DFT results

Compound, Case, Theory, Remark, "F passivation (binding) energy vs. interstitial F at 6.8 Å depth in amorphous HfSiO4, EF − EV = 0 in Si, positive if bound [eV]", "F binding energy (positive if bound) relative to interstitial F 6.8 Å into amorphous HfSiO4, Fermi level at mid-gap of Si [eV]", "F dissociation energy to an interstitial site 6.8 Å into a-HfSiO4, EF at the Si CBM (positive if bound) [eV]"
O vacancy with added F near the HfSiO4/Si(001) interface, "located 0.4 Å into the amorphous HfSiO4 film from interface 1, the upper (001) silicon surface", HSE, one site in one model; not checked against measurements, 1.65, 0.52, -0.61